DFT results

The band of the Si-Si stretch of SiH2 bonded to Si (one mode per cell) at the reacting site after the step Si2H6(g) → Si2H5* + H* (at the two atoms of one dimer (bare Si and bare Ge)) on clean Si(001)-2×1 (2.4 nm² cell) was studied in rev-vdW-DF2 (remark: the product may have lower forms), where its ⟨d⟩ of the stretching bonds equals 2.358 Å.
Within rev-vdW-DF2, the band of the symmetric C-H stretch of CH3 bonded to Si (2 modes per cell) at the reacting site after the step O-H* + SiMe3(NMe2) → O-SiMe2(NMe2)* + CH4 on a-SiO₂ (4.1 OH/nm²) (cell covering 1.5 square nanometres) (remark: one small patch, and a learned potential made the glass; the product may have lower forms) is found to have a ⟨d⟩ of the stretching bonds of 1.102 Å.
Within rev-vdW-DF2, the band of the Si-N stretch of NH bonded to two Si (mixed with the rock of NH2 bonded to Si; bend of NH bonded to two Si; one mode per cell) on amorphous Si₃N₄ with surface NH₂ (4.3 nm⁻²) and NH (4.3 nm⁻²) (cell covering 1.2 square nanometres) (remark: one small patch, and a learned potential made the glass) is found to have a ⟨d⟩ of the stretching bonds of 1.720 Å.
The band of the antisymmetric C-H stretch of CH3 bonded to N (the lower in wavenumber of 2 such; 2 modes per cell) at the reacting site after the step O-H* + SiMe2(NMe2)2 → O-SiMe2(NMe2)* + HNMe2 on hydroxylated α-Al2O3(0001), with 15.3 bridging OH per nm² (1.4 nm² cell) was studied in PBEsol (remark: the product may have lower forms), where its ⟨d⟩ of the stretching bonds equals 1.109 Å.
The band of the antisymmetric N-H stretch of weakly hydrogen-bonded NH2 bonded to Al (4 modes per cell) at the reacting site before the step N-H* + Hf(NMe2)4 → N-Hf(NMe2)3* + HNMe2 on AlN(101̄0) with NH₂ and H coadsorbed one per site on all first-layer Al and N atoms respectively (cell covering 0.9 square nanometres) was studied in r2SCAN+rVV10, where its ⟨d⟩ of the stretching bonds equals 1.013 Å and its bond-parallel Cartesian force constant k∥ between the two bonded atoms equals 41.3 eV/Å².
Within PBEsol, the band of the Hf-Cl stretch of Cl bonded to Hf (one mode per cell) at the reacting site after the step O-H* + O-HfCl3* → (O)2HfCl2* + HCl (earlier: HfCl4 binds at O-H and loses Cl as HCl) on hydroxylated monoclinic HfO₂(1̄11) slab carrying 2.3 bridging and 2.3 terminal OH groups per square nanometer (cell covering 1.3 square nanometres) (remark: the product may have lower forms) is found to have a ⟨d⟩ of the stretching bonds of 2.343 Å.